Calculated properties

SrCaCo4Ga2B2 (C2) was studied in r²SCAN (remark: doubtful: the cell and its end members may not have kept one structure), where its enthalpy of mixing ΔH_mix from the F222 end members SrCaCo4Ga4 and SrCaCo4B4 equals 111.6 meV/atom.
Within GGA-PBEsol, SrCaCo4Ga3B (C2) (remark: doubtful: the cell and its end members may not have kept one structure) is found to have an enthalpy of mixing ΔH_mix from the F222 end members SrCaCo4Ga4 and SrCaCo4B4 of 14.81 meV/atom.
Within GGA-PBEsol, SrCaCo4GaB3 (C2) (remark: doubtful: the cell and its end members may not have kept one structure) is found to have an enthalpy of mixing ΔH_mix from the F222 end members SrCaCo4Ga4 and SrCaCo4B4 of 64.56 meV/atom.